DFT results

compound & symmetry & method & G_Hill [GPa] & modulus of elasticity (Hill average) [GPa] & c11 [GPa] & c12 [GPa] & c13 [GPa] & c33 [GPa] \\
\hline
MnCo2Ni & I-4m2 & PET-OMat-S (machine-learned potential) & 123.5 & 281.9 & 231.4 & 92.19 & 86.48 & 191.1 \\
MnCo4Ga5 & P4/mmm & PET-OMat-S (machine-learned potential) & 63.54 & 167.2 & 231.3 & 98.81 & 133.1 & 172.0 \\